Calculated properties

Au2 Nb3 [I4/mmm], biaxially strained by -2.4% in the (001) plane by DFT-r2SCAN → wavenumber of the lowest-lying optical phonon at the Brillouin zone centre (negative if imaginary) 91.33 cm^-1
MgZnPbSnS4 [P2/m] by CHGNet 0.3.0 (machine-learned potential) → atomic volume 21.2 A^3/atom
O1 Sb2 Sr4 [I4mm] by PBEsol+D3 (remark: doubtful) → wavenumber of the lowest-lying optical phonon at the Brillouin zone centre (negative if imaginary) 44.28 cm^-1
Lu3 Mg1 N1 [Pm-3m] by DFT-PBEsol → formation enthalpy -0.75 eV per atom
Co1 Fe1 Mo1 Pb1 [F-43m] by PET-OMat-S (machine-learned potential) → atomic volume 15.0 A^3/atom
Rb2 S3 Sc1 Se1 Y1 [Pm] by DFT-PBEsol → static dielectric constant 13.9
In2AlGa2P4As [Cm] by DFT-r2SCAN → average ε∞ 9.480, directionally averaged long-wavelength refractive index 3.079
Ir3 Mo1 Ru3 Ti1 [P4mm] by DFT (LDA) → calculated VBM–CBM gap 0.00 eV
Ag1 Pd2 Sn1 [P4/mmm], keeping the Au2AgSn lattice by WC (remark: doubtful) → ⟨vF⟩ 6.770 10⁵ m/s
ordered Sc0.125Ga0.375Al0.5N [P3m1] by DFT-PBEsol → hole effective mass mh* harmonically averaged over directions 0.731 mₑ, shear modulus (VRH average) 90.82 GPa, Young's modulus (Voigt–Reuss–Hill average) 234.5 GPa, single-crystal elastic constant C11 335.4 GPa, single-crystal elastic constant C12 124.9 GPa
WMnAl [I4mm] by DFT-HSE06 → Debye temperature from elastic constants 474.6 K
Al3 Cu1 Ir1 Ni1 [P4mm] by DFT-r2SCAN → formation enthalpy -0.66 eV per atom
ordered AgInSe0.5S1.5 [C2], biaxially strained by +0.5% in the (001) plane by GW (G0W0@PBE) → calculated VBM–CBM gap 1.00 eV
F4 Se3 Te1 Y4 [Cm] by DFT-HSE06 (remark: doubtful: it includes the strain energy of another functional's geometry) → mixing enthalpy with respect to R-3m YSeF and R-3m YTeF 7.062 meV per atom
La3 Lu1 P3 Sb3 Y2 [Cm] by DFT-PBEsol → formation enthalpy -1.37 eV per atom
Na2ScAsS4 [P2/m] by DFT-PBEsol → electron effective mass 0.28 mₑ